Simulation summary

| Compound | Method | Remark | Work of separation [J/m²] |
|---|---|---|---|
| Fd-3m SrPd2(100) on P4/nmm SnO(001) | r2SCAN+rVV10 | this method failed a lab check: work of separation | 1.49 |
| NiAs-type RhTe(10-10) deposited on orthorhombic Ba₂ZnAs₂(010) | r2SCAN+rVV10 | this method failed a lab check: work of separation | 0.66 |